First-principles data

Q: What does r2SCAN+SOC give for the (1 1 0) face of HoPO4 (holmium(III) phosphate) (I4_1/amd) (4.9 Å film) (remark: doubtful: it includes the strain energy of another functional's geometry)?
A: The surface energy γ is 0.74 J/m2.

Task: estimate the DSH result for neutral V_{Mg} (5-fold site) in Mg2CuTeO6 (P1) (30-atom cell).
Answer: calculated energy gap between occupied and unoccupied states 1.199 eV, total magnetization of the cell 3 Bohr magnetons and max. atomic spin moment ms 0.930 Bohr magnetons

Q: What does r2SCAN-L give for MgY3N (Pm-3m)?
A: The electronic density of states near the Fermi level (within about 0.4 eV) is 0.847 states/eV per atom.

Q: What does PBEsol give for neutral V_{Ti} (8-fold site) in Ti5Rh3 (P6_3/mcm) (32-atom cell)?
A: The electronic density of states near the Fermi level (within about 0.4 eV) is 1.164 states/eV per atom.